First-principles data

Within WC, Cu$_2$ZrS$_3$(001) surface (No. 12) (12.8 Å film) is found to have a theoretical bandgap of 0.53 eV.
Within HSE06, a neutral Au self-interstitial (Au$_\text{i}$) in Au$_{12}$AgZn$_3$ (No. 123) (32-atom cell) (remark: doubtful) is found to have a D(E) averaged from about 0.4 eV below to about 0.4 eV above E$_F$ of 0.216 states/eV per atom.
TbNiSb$_2$(100) surface (No. 129) (6.4 Å film) was studied in PBEsol, where its mean distance to the closest neighbouring atom equals 2.743 Å, its slab thickness d between the centres of the outermost atoms equals 4.585 Å and its shortest nearest-neighbor distance equals 2.431 Å.
Within PBEsol, a (11-20) film of Ca2AgAuAs2 (about 9 Å thick) is found to have a theoretical bandgap of 0.37 eV.